Simulation summary

a fit to the RPA's screening (on r2SCAN's bands) gives low quartz (silica) a screening wave vector of 1.41 Å⁻¹.